Crystal	Space group	System	Functional	Computed ε(lowest unoccupied) − ε(highest occupied) [eV]
tetragonal Au2ZnAt4	P-42m	Al_{Zn}, 1 in every 4 substituted	DFT-HSE06	0.000
Na2AgTlF6	R3	-	DFT-HSE06	2.701